Simulation summary

[r²SCAN] gallium monoarsenide in F-43m, No. 216, Ga vacancy at the perfect screw dislocation, Burgers vector 1/2⟨110⟩, line along ⟨110⟩, core structure: glide set, reconstructed with a double period, one defect per 16.0 Å of line: distance of its best site from the core's centre (charge -1) = 1.3 Å, excess Voronoi volume of its best site in the clean core (charge -1) = 5.3 %